Relaxed structures from a DFT study of the Ga vacancy at the Ga core of the Lomer edge dislocation in GaP (F-43m)

They can include metastable forms and reference structures, such as a clean host or a free molecule. Learned potentials proposed many of the starting structures, and made any amorphous part.

The defect in the dipole's cell (Ga279P280, charge +1), relaxed in r2SCAN:
559
Lattice="19.1433 -19.3605 -1.9294 19.1434 19.3605 1.9258 0 0 15.4207" pbc="T T T"
Ga 19.174 -17.302 -0.005
P 17.369 -15.872 -0.007
P 21.187 -15.915 -0.003
Ga 19.651 -11.766 -0.01
Ga 23.49 -11.796 -0.003
Ga 15.911 -11.681 -0.009
Ga 12.147 -11.516 -0.011
P 21.587 -10.381 -0.007
P 25.485 -10.442 0
P 10.205 -10.267 -0.01
P 14.08 -10.274 -0.009
P 17.812 -10.331 -0.016
Ga 8.316 -6.402 -0.023
Ga 12.129 -6.427 -0.012
Ga 15.851 -6.294 -0.027
Ga 19.581 -6.218 -0.006
Ga 23.439 -6.2 -0.004
Ga 27.374 -6.114 -0.001
Ga 31.327 -6.116 -0.001
P 10.235 -5.144 -0.017
P 6.482 -5.009 -0.014
P 13.93 -4.994 -0.038
P 17.643 -4.835 -0.006
P 21.454 -4.821 -0.005
P 25.346 -4.764 -0.004
P 33.355 -4.766 -0.003
P 29.35 -4.649 -0.002
Ga 8.983 -1.161 0.023
Ga 5.324 -0.781 0.004
Ga 15.084 -0.78 0.007
Ga 1.477 -0.711 -0.001
Ga 18.937 -0.71 -0.001
Ga 22.821 -0.668 -0.004
Ga 35.879 -0.669 -0.005
Ga 26.775 -0.575 -0.005
Ga 31.924 -0.575 -0.006
Ga 11.39 -1.106 0.053
P 18.795 -18.646 1.924
Ga 17.588 -14.514 1.921
Ga 21.397 -14.546 1.924
P 23.405 -13.192 1.927
P 19.542 -13.135 1.92
P 15.84 -13.006 1.918
Ga 10.209 -8.972 1.913
Ga 14.072 -8.977 1.913
Ga 17.814 -8.992 1.912
Ga 21.592 -8.993 1.923
Ga 25.479 -9.011 1.927
Ga 29.351 -9.017 1.93
P 8.286 -7.694 1.906
P 12.145 -7.713 1.911
P 15.936 -7.616 1.902
P 19.681 -7.587 1.921
P 23.522 -7.604 1.925
P 27.414 -7.552 1.927
Ga 10.213 -3.873 1.917
Ga 6.578 -3.712 1.923
Ga 13.842 -3.712 1.909
Ga 17.462 -3.481 1.924
Ga 21.278 -3.449 1.924
Ga 25.217 -3.367 1.924
Ga 33.485 -3.368 1.925
Ga 29.351 -3.218 1.925
P 8.454 -2.425 1.93
P 11.967 -2.421 1.912
P 4.924 -2.122 1.927
P 15.492 -2.121 1.928
P 19.277 -2.06 1.925
P 23.135 -2.029 1.924
P 35.566 -2.031 1.923
P 27.147 -1.925 1.923
P 31.554 -1.926 1.923
Ga 7.86 1.852 1.937
Ga 3.889 2.021 1.929
Ga 16.525 2.023 1.933
Ga 20.385 2.064 1.926
Ga 24.17 2.118 1.922
Ga 34.531 2.115 1.92
Ga 27.699 2.571 1.919
Ga 31 2.57 1.919
P 10.205 3.008 1.941
P 5.992 3.344 1.932
P 14.423 3.348 1.945
P 18.37 3.447 1.93
P 22.19 3.496 1.924
P 25.755 3.767 1.919
P 32.945 3.764 1.918
P 29.35 4.116 1.918
Ga 8.265 7.439 1.934
Ga 12.148 7.437 1.936
Ga 16.064 7.558 1.932
Ga 19.907 7.591 1.924
Ga 23.66 7.698 1.915
Ga 27.41 7.845 1.917
P 10.207 8.899 1.932
P 14.071 8.915 1.932
P 17.969 8.973 1.928
P 21.746 9.03 1.919
P 25.493 9.113 1.907
Ga 19.978 13.142 1.925
Ga 23.706 13.06 1.916
Ga 16.119 13.158 1.928
P 18.104 14.538 1.925
P 21.917 14.525 1.923
Ga 12.548 1.87 1.959
Ga 19.653 -11.766 3.848
Ga 15.913 -11.681 3.843
Ga 12.147 -11.516 3.842
P 10.204 -10.268 3.836
P 14.082 -10.276 3.836
P 17.814 -10.332 3.843
Ga 8.304 -6.417 3.842
Ga 12.123 -6.428 3.838
Ga 15.869 -6.316 3.838
P 10.216 -5.164 3.832
P 6.472 -5.02 3.85
P 13.952 -5.029 3.827
P 17.649 -4.84 3.849
Ga 11.412 -1.165 3.817
P 34.05 0.783 3.849
P 28.229 1.292 3.848
P 30.47 1.291 3.848
Ga 25.654 5.086 3.847
Ga 33.044 5.085 3.845
Ga 29.349 5.362 3.845
P 23.725 6.374 3.847
P 27.413 6.563 3.844
P 31.284 6.563 3.842
Ga 21.745 10.369 3.849
Ga 25.502 10.398 3.84
P 23.625 11.744 3.845
Ga 19.177 -17.302 3.852
P 17.371 -15.872 3.851
P 21.191 -15.916 3.853
Ga 23.49 -11.795 3.856
P 21.588 -10.38 3.854
P 25.487 -10.443 3.856
Ga 19.586 -6.22 3.85
Ga 23.442 -6.2 3.853
Ga 27.375 -6.114 3.854
Ga 31.326 -6.115 3.855
P 21.459 -4.823 3.852
P 25.348 -4.764 3.853
P 33.354 -4.766 3.853
P 29.351 -4.649 3.853
Ga 8.994 -1.176 3.85
Ga 5.327 -0.785 3.855
Ga 15.092 -0.787 3.858
Ga 1.476 -0.712 3.854
Ga 18.942 -0.712 3.854
Ga 22.824 -0.668 3.852
Ga 35.878 -0.669 3.85
Ga 26.777 -0.574 3.851
Ga 31.923 -0.575 3.85
P 7.429 0.526 3.858
P 12.988 0.527 3.872
P 3.526 0.673 3.855
P 16.889 0.672 3.857
P 20.763 0.718 3.854
P 24.65 0.786 3.851
Ga 10.206 4.481 3.861
Ga 6.153 4.729 3.859
Ga 14.257 4.728 3.873
Ga 18.16 4.811 3.862
Ga 21.976 4.859 3.853
P 8.245 5.989 3.861
P 12.166 5.988 3.865
P 16.15 6.163 3.868
P 20.015 6.226 3.857
Ga 14.079 10.347 3.86
Ga 17.964 10.362 3.858
P 12.144 11.807 3.857
P 16.036 11.754 3.857
P 19.876 11.771 3.854
Ga 18.281 15.911 3.853
Ga 22.099 15.879 3.853
P 20.283 17.299 3.852
P 12.144 -7.744 5.742
P 11.988 -2.459 5.72
P 18.806 -18.649 5.781
Ga 17.587 -14.51 5.777
Ga 21.399 -14.547 5.78
P 23.408 -13.195 5.783
P 19.543 -13.136 5.777
P 15.838 -13 5.775
Ga 10.205 -8.984 5.764
Ga 14.076 -8.99 5.763
Ga 17.814 -8.994 5.774
Ga 21.587 -8.988 5.782
Ga 25.477 -9.009 5.783
Ga 29.35 -9.015 5.785
P 8.296 -7.69 5.78
P 15.935 -7.624 5.77
P 19.674 -7.582 5.782
P 23.518 -7.602 5.782
P 27.412 -7.551 5.783
Ga 10.22 -3.908 5.77
Ga 6.59 -3.716 5.779
Ga 13.875 -3.749 5.77
Ga 17.462 -3.486 5.779
Ga 21.273 -3.448 5.779
Ga 25.213 -3.366 5.78
Ga 33.488 -3.367 5.78
Ga 29.35 -3.217 5.78
P 8.475 -2.435 5.774
P 4.938 -2.122 5.784
P 15.495 -2.127 5.779
P 19.272 -2.06 5.782
P 23.131 -2.029 5.78
P 35.57 -2.031 5.779
P 27.145 -1.925 5.78
P 31.555 -1.927 5.779
Ga 7.868 1.847 5.78
Ga 12.531 1.854 5.786
Ga 3.893 2.019 5.782
Ga 16.515 2.004 5.793
Ga 20.379 2.06 5.784
Ga 24.166 2.117 5.78
Ga 34.532 2.116 5.776
Ga 27.698 2.571 5.776
Ga 30.999 2.571 5.775
P 10.206 3.006 5.79
P 5.998 3.339 5.787
P 14.409 3.328 5.806
P 18.358 3.437 5.791
P 22.184 3.494 5.781
P 25.752 3.766 5.777
P 32.945 3.764 5.774
P 29.349 4.117 5.774
Ga 8.267 7.437 5.787
Ga 12.146 7.436 5.791
Ga 16.061 7.555 5.798
Ga 19.908 7.596 5.786
Ga 23.658 7.698 5.777
Ga 27.409 7.845 5.769
P 10.207 8.898 5.788
P 14.069 8.915 5.79
P 17.966 8.972 5.791
P 21.747 9.034 5.783
P 25.491 9.111 5.775
Ga 19.975 13.142 5.782
Ga 23.697 13.054 5.778
Ga 16.117 13.158 5.784
P 18.101 14.537 5.782
P 21.913 14.524 5.781
Ga 11.336 -1.011 7.39
Ga 12.128 -6.451 7.648
Ga 19.181 -17.3 7.706
P 17.373 -15.872 7.705
P 21.196 -15.917 7.708
Ga 19.651 -11.767 7.705
Ga 23.49 -11.795 7.709
Ga 15.908 -11.676 7.702
Ga 12.148 -11.514 7.699
P 21.587 -10.381 7.707
P 25.486 -10.443 7.71
P 10.21 -10.261 7.7
P 14.078 -10.268 7.699
P 17.813 -10.333 7.703
Ga 8.348 -6.392 7.71
Ga 15.844 -6.308 7.7
Ga 19.564 -6.21 7.712
Ga 23.43 -6.197 7.71
Ga 27.37 -6.113 7.71
Ga 31.328 -6.114 7.711
P 10.261 -5.138 7.715
P 6.52 -4.997 7.723
P 13.929 -5.026 7.701
P 17.616 -4.83 7.713
P 21.439 -4.818 7.71
P 25.338 -4.763 7.708
P 33.36 -4.765 7.709
P 29.349 -4.649 7.708
Ga 8.963 -1.202 7.708
Ga 5.349 -0.779 7.708
Ga 15.073 -0.823 7.724
Ga 1.492 -0.71 7.709
Ga 18.915 -0.714 7.712
Ga 22.808 -0.668 7.708
Ga 35.886 -0.668 7.706
Ga 26.769 -0.574 7.707
Ga 31.926 -0.575 7.706
P 7.445 0.533 7.719
P 3.542 0.671 7.713
P 16.859 0.653 7.724
P 20.744 0.71 7.713
P 24.639 0.782 7.708
P 34.055 0.782 7.705
P 28.227 1.29 7.703
P 30.469 1.289 7.703
Ga 10.205 4.484 7.712
Ga 6.156 4.725 7.714
Ga 14.235 4.699 7.743
Ga 18.152 4.809 7.716
Ga 21.972 4.857 7.708
Ga 25.656 5.09 7.704
Ga 33.043 5.087 7.701
Ga 29.349 5.363 7.701
P 8.246 5.988 7.715
P 12.162 5.985 7.722
P 16.133 6.145 7.728
P 20.009 6.222 7.712
P 23.722 6.37 7.705
P 27.416 6.568 7.701
P 31.284 6.566 7.698
Ga 14.079 10.349 7.716
Ga 17.971 10.369 7.715
Ga 21.755 10.377 7.713
Ga 25.511 10.404 7.706
P 12.144 11.809 7.713
P 16.039 11.756 7.714
P 19.884 11.777 7.713
P 23.636 11.753 7.716
Ga 18.288 15.913 7.709
Ga 22.11 15.882 7.707
P 20.291 17.3 7.709
P 12.995 0.508 7.753
P 18.819 -18.651 9.632
Ga 17.587 -14.51 9.631
Ga 21.399 -14.547 9.634
P 23.407 -13.193 9.636
P 19.543 -13.137 9.632
P 15.837 -13.001 9.629
Ga 10.224 -8.968 9.626
Ga 14.06 -8.973 9.626
Ga 17.808 -8.992 9.632
Ga 21.586 -8.99 9.634
Ga 25.476 -9.01 9.637
Ga 29.349 -9.015 9.64
P 8.302 -7.691 9.629
P 12.146 -7.697 9.621
P 15.929 -7.619 9.628
P 19.672 -7.584 9.634
P 23.517 -7.603 9.635
P 27.411 -7.551 9.637
Ga 10.778 -3.772 9.578
Ga 6.809 -3.678 9.638
Ga 13.302 -3.69 9.567
Ga 17.261 -3.48 9.634
Ga 21.198 -3.445 9.635
Ga 25.186 -3.367 9.635
Ga 33.5 -3.368 9.635
Ga 29.346 -3.221 9.635
P 15.146 -2.196 9.637
P 5.085 -2.131 9.638
P 19.134 -2.079 9.635
P 23.079 -2.034 9.635
P 35.595 -2.033 9.634
P 27.127 -1.928 9.634
P 31.561 -1.928 9.633
Ga 7.885 1.858 9.643
Ga 3.901 2.022 9.638
Ga 16.499 2.008 9.645
Ga 20.37 2.062 9.636
Ga 24.162 2.118 9.634
Ga 34.533 2.117 9.63
Ga 27.697 2.572 9.63
Ga 30.999 2.571 9.629
P 10.19 3.014 9.648
P 6.005 3.337 9.644
P 18.347 3.436 9.642
P 22.179 3.492 9.635
P 25.751 3.766 9.631
P 32.945 3.764 9.628
P 29.349 4.117 9.628
Ga 8.267 7.438 9.642
Ga 12.143 7.437 9.647
Ga 16.063 7.56 9.645
Ga 19.906 7.594 9.638
Ga 23.659 7.696 9.633
Ga 27.415 7.849 9.629
P 10.206 8.9 9.643
P 14.068 8.915 9.643
P 17.968 8.974 9.641
P 21.747 9.03 9.636
P 25.492 9.107 9.632
Ga 19.994 13.149 9.64
Ga 23.732 13.075 9.646
Ga 16.126 13.162 9.64
P 18.116 14.541 9.638
P 21.94 14.533 9.64
P 8.818 -2.471 9.652
Ga 12.454 1.808 9.682
P 14.366 3.285 9.679
Ga 8.37 -6.363 11.528
Ga 15.818 -6.278 11.536
P 10.292 -5.093 11.498
P 6.519 -4.998 11.545
P 13.893 -4.979 11.496
Ga 19.18 -17.302 11.56
P 17.373 -15.873 11.558
P 21.195 -15.919 11.559
Ga 19.651 -11.767 11.56
Ga 23.489 -11.795 11.564
Ga 15.907 -11.677 11.556
Ga 12.148 -11.516 11.556
P 21.586 -10.381 11.561
P 25.486 -10.443 11.565
P 10.211 -10.261 11.553
P 14.077 -10.268 11.553
P 17.812 -10.334 11.557
Ga 12.13 -6.446 11.586
Ga 19.558 -6.209 11.554
Ga 23.427 -6.196 11.56
Ga 27.369 -6.114 11.563
Ga 31.329 -6.115 11.565
P 17.61 -4.825 11.554
P 21.434 -4.817 11.56
P 25.336 -4.763 11.562
P 33.361 -4.765 11.563
P 29.349 -4.65 11.564
P 11.523 -1.316 11.631
Ga 9.098 -1.205 11.615
Ga 5.395 -0.782 11.567
Ga 15.012 -0.816 11.56
Ga 1.51 -0.71 11.564
Ga 18.893 -0.717 11.559
Ga 22.799 -0.668 11.561
Ga 35.893 -0.668 11.56
Ga 26.767 -0.574 11.56
Ga 31.928 -0.575 11.559
P 7.541 0.521 11.573
P 16.82 0.647 11.56
P 3.577 0.666 11.563
P 20.727 0.707 11.559
P 24.634 0.781 11.559
P 34.06 0.781 11.557
P 28.226 1.289 11.557
P 30.469 1.289 11.557
Ga 10.201 4.487 11.583
Ga 6.154 4.729 11.569
Ga 14.246 4.719 11.579
Ga 18.153 4.81 11.566
Ga 21.972 4.856 11.562
Ga 25.657 5.088 11.558
Ga 33.043 5.086 11.555
Ga 29.351 5.362 11.556
P 8.244 5.991 11.571
P 12.162 5.988 11.575
P 16.141 6.157 11.569
P 20.011 6.222 11.564
P 23.723 6.368 11.559
P 27.417 6.566 11.555
P 31.285 6.565 11.553
Ga 14.08 10.349 11.569
Ga 17.971 10.368 11.567
Ga 21.753 10.372 11.562
Ga 25.516 10.404 11.559
P 23.636 11.745 11.56
P 12.145 11.808 11.567
P 16.04 11.756 11.567
P 19.886 11.776 11.564
Ga 18.323 15.916 11.564
Ga 22.199 15.889 11.564
P 20.355 17.295 11.563
P 12.835 0.441 11.654
Ga 13.814 -3.702 13.433
P 18.796 -18.647 13.488
Ga 17.586 -14.512 13.485
Ga 21.399 -14.549 13.488
P 23.407 -13.195 13.49
P 19.543 -13.138 13.485
P 15.837 -13.002 13.483
Ga 10.208 -8.98 13.485
Ga 14.073 -8.985 13.485
Ga 17.803 -8.983 13.477
Ga 21.584 -8.988 13.486
Ga 25.476 -9.009 13.491
Ga 29.35 -9.015 13.495
P 8.309 -7.671 13.458
P 12.144 -7.732 13.498
P 15.921 -7.606 13.465
P 19.67 -7.58 13.483
P 23.516 -7.601 13.488
P 27.411 -7.551 13.492
Ga 10.237 -3.891 13.465
Ga 6.601 -3.704 13.476
Ga 17.445 -3.48 13.489
Ga 21.264 -3.446 13.489
Ga 25.21 -3.366 13.49
Ga 33.49 -3.368 13.49
Ga 29.35 -3.218 13.49
P 8.497 -2.42 13.51
P 11.941 -2.334 13.52
P 4.949 -2.115 13.49
P 15.472 -2.12 13.495
P 19.259 -2.058 13.489
P 23.124 -2.029 13.488
P 35.574 -2.031 13.487
P 27.142 -1.926 13.488
P 31.556 -1.927 13.488
Ga 7.882 1.859 13.512
Ga 12.483 1.871 13.547
Ga 3.901 2.019 13.493
Ga 16.502 2.007 13.492
Ga 20.373 2.058 13.488
Ga 24.164 2.116 13.487
Ga 34.533 2.115 13.485
Ga 27.698 2.571 13.484
Ga 30.999 2.57 13.484
P 10.19 3.024 13.519
P 6.002 3.338 13.492
P 14.396 3.322 13.496
P 18.352 3.434 13.488
P 22.181 3.49 13.486
P 25.752 3.765 13.484
P 32.945 3.763 13.483
P 29.349 4.116 13.483
Ga 8.266 7.439 13.5
Ga 12.145 7.437 13.502
Ga 16.064 7.561 13.496
Ga 19.907 7.594 13.491
Ga 23.659 7.696 13.486
Ga 27.417 7.848 13.482
P 10.206 8.9 13.498
P 14.069 8.915 13.497
P 17.969 8.975 13.493
P 21.748 9.029 13.488
P 25.493 9.106 13.483
Ga 19.995 13.148 13.488
Ga 23.732 13.071 13.476
Ga 16.126 13.161 13.492
P 18.117 14.54 13.49
P 21.942 14.532 13.486
P 7.419 0.537 15.427
P 3.525 0.675 15.42
P 16.884 0.675 15.424
P 20.76 0.718 15.418
P 24.648 0.785 15.415
P 34.051 0.783 15.413
P 28.228 1.291 15.412
P 30.469 1.29 15.412
Ga 10.202 4.492 15.445
Ga 6.155 4.726 15.423
Ga 14.252 4.72 15.428
Ga 18.155 4.808 15.417
Ga 21.973 4.854 15.415
Ga 25.657 5.088 15.411
Ga 33.044 5.085 15.41
Ga 29.35 5.361 15.411
P 8.243 5.993 15.429
P 12.166 5.989 15.43
P 16.145 6.159 15.422
P 20.012 6.221 15.416
P 23.723 6.367 15.412
P 27.417 6.566 15.409
P 31.284 6.564 15.409
Ga 14.081 10.349 15.424
Ga 17.971 10.367 15.42
Ga 21.756 10.375 15.412
Ga 25.521 10.416 15.399
P 12.145 11.808 15.422
P 16.04 11.755 15.42
P 19.886 11.776 15.416
P 23.638 11.752 15.405
Ga 18.292 15.913 15.418
Ga 22.117 15.883 15.417
P 20.299 17.301 15.416
P 12.987 0.556 15.455
